DFT results

formula; case; method; W-O Wiberg bond order (bond to the leaving group); IAO atomic charge at the W centre [e]; leaving-oxygen IAO charge [e]
the fourth transition state in the aqueous cleavage of the W-O bond of WO2(OH)-OWO2OH (a cluster model of WO3) by H3PO4; "4 further explicit waters, etchant at 1 mol/L, a path on which the metal first binds the new group; at this point: W-O breaks"; ωB97M-V/SMD//B3LYP-D4; 0.04; 2.09; -0.80